When the reaction Ru(Me-amd)2(CO)2* + H* → Ru(Me-amd)(CO)2* + HMe-amd* on Ru(0001) precovered with 5.0 H per nm² (1.59 nm² cell, HMe-amd: N,N'-dimethylacetamidine, Me-amd: N,N'-dimethylacetamidinate) is calculated with optB88-vdW//rev-vdW-DF2 (remark: the same calculation in rev-vdW-DF2 missed its lab check on clean surfaces' barriers; the saddle has no imaginary mode on a rigid slab; the search may have missed a lower arrangement of the layer; the barrier may be too low, as DFT didn't follow the whole path; DFT didn't follow the whole path), the activation barrier from the separately adsorbed reactants is 0.68 eV.

When the reaction NH* + O* → OH* + N* on Ir(211) is calculated with RPBE//rev-vdW-DF2, the activation barrier from the separately adsorbed reactants is 1.38 eV.

When the Langmuir–Hinshelwood step CH* + O* → C* + OH* on Mo(110) is calculated with RPBE//rev-vdW-DF2, the activation barrier from the separately adsorbed reactants is 2.10 eV.

When the reaction 2 NH2* → NH3* + NH* on Mo/N-terminated β-Mo2N(001) is calculated with RPBE//rev-vdW-DF2 (remark: the barrier may be too low, as DFT didn't follow the whole path), the activation barrier from the separately adsorbed reactants is 0.65 eV.